DFT results

Task: estimate the r²SCAN result for cubic Zr3Mg (Pm-3n).
Answer: formation energy 0.1 eV per atom

Task: estimate the r²SCAN+rVV10 result for orthorhombic ZnLa3Si2 (Cmcm).
Answer: formation energy -0.7 eV per atom

Q: What does r²SCAN+rVV10 give for Cs3(O2)2 (Fdd2)?
A: The formation energy is -1.1 eV per atom.

Q: What does r²SCAN give for Heusler SnHfCo2?
A: The formation energy is -0.4 eV per atom.

Q: What does r²SCAN+rVV10 give for La4Zn2O (I4/mmm)?
A: The formation energy is -1.0 eV per atom.

Task: estimate the r²SCAN+U result for GaNbI8 (C2/m).
Answer: formation energy -0.6 eV per atom

Q: What does r²SCAN give for rhombohedral Au6CaSi2 (R-3m)?
A: The formation energy is -0.3 eV per atom.

Task: estimate the optB88-vdW result for monoclinic Cu2SiSe3 (Cc).
Answer: formation energy -0.3 eV per atom

Task: estimate the HSE06 result for monoclinic SnMgAsP (Cc).
Answer: formation energy -0.4 eV per atom

Q: What does r²SCAN+rVV10 give for rhombohedral CdMgTe2 (R3m)?
A: The formation energy is -0.8 eV per atom.

Q: What does r²SCAN give for Y5Ni2Bi (I4/mcm)?
A: The formation energy is -0.5 eV per atom.

Q: What does r²SCAN give for L21 GaCrCo2?
A: The formation energy is -0.1 eV per atom.

Task: estimate the r²SCAN result for tetragonal Al2SiS (I-42d).
Answer: formation energy -0.4 eV per atom

Task: estimate the r²SCAN result for cubic Ni6Gd3Si2 (Im-3m).
Answer: formation energy -0.6 eV per atom

Q: What does HSE06 give for rhombohedral AlInSb2 (R3m)?
A: The formation energy is -0.2 eV per atom.

Q: What does r²SCAN+rVV10 give for BaSr11Al4O16F4 (P422)?
A: The formation energy is -3.4 eV per atom.